Simulation summary

Compound & Symmetry & Theory & Result \\
\hline
tetragonal CaCoRhB$_{2}$ & I-4m2 & r2SCAN & n(Co 3d) per atom summed over filled states 7.9; barycentre of the filled part of the Co 3d band referenced to the Fermi energy -2.04 eV; n(Rh 4d) per atom summed over filled states 8.2; barycentre of the filled part of the Rh 4d band referenced to the Fermi energy -4.13 eV; n(B 2p) per atom summed over filled states 2.6; barycentre of the filled part of the B 2p band referenced to the Fermi energy -3.64 eV \\
Am$_2$CuRbS$_4$ & #63 & HSE06 & calculated band-gap energy 0.7 eV \\
tetragonal CaRu$_{2}$GaP & I4mm & r2SCAN & average interband dielectric loss factor ε″ over the 800–2500 nm band 28 \\
orthorhombic Y$_{2}$SnGe$_{2}$ & Cmmm & r2SCAN & CIELAB lightness L* 78; CIELAB a* 0.00; CIELAB b* (+ yellow, − blue) 3; CIELAB chroma C* 3 \\